Simulation summary

Compound  System  Method  Remark  Result
gaseous Zr(NCO)4  name: tetrakis(isocyanato)zirconium  ωB97X-D3(BJ)  -  Zr–N interatomic distance (central atom to ligand) 2.025 Å; minimum N-Zr-N angle 109 °; largest angle subtended at Zr by two N atoms 110 °
interstitial H in amorphous In-Ga-O with an In/Ga atomic ratio of 1/5  q = -1, H attached to an O that binds Ga at 1.89 Å and 1.91 Å, with the second-nearest O 2.09 Å from H  r²SCAN  a learned potential made the glass; this method's wavenumbers just missed their lab check  calculated harmonic O-H stretch frequency 3606 cm-1; O–H bond distance 0.972 Å; q_Bader(H) 0.63 e
hexagonal GaN  F-for-N substitution, charge state 0, off-center F resembling a vacancy-interstitial pair, defect density 1e20 cm⁻³  r²SCAN + T-matrix and Boltzmann transport  this method missed its lab check; rough, as an atom is too loosely held to be harmonic  average phonon-defect scattering rate at 1 THz due to force-constant changes only 0.65 ns⁻¹; average phonon-defect scattering rate at 1.5 THz due to force-constant changes only 6.7 ns⁻¹; average phonon-defect scattering rate at 2 THz due to force-constant changes only 140 ns⁻¹; average phonon-defect scattering rate at 3 THz due to force-constant changes only 100 ns⁻¹; average phonon-defect scattering rate at 4 THz due to force-constant changes only 57 ns⁻¹; average phonon-defect scattering rate at 6 THz due to force-constant changes only 67 ns⁻¹
fcc Cu Σ27(115)[1-10] symmetric tilt grain boundary with a solute Al atom  areal solute density 1/1.00 nm⁻²  GGA-PBEsol  only its sign in r2SCAN was checked against measurements  change in ideal work of separation per segregant atom, Rice-Wang thermodynamic model, segregant at its most favourable site on either fracture surface (negative if embrittling) -0.05 eV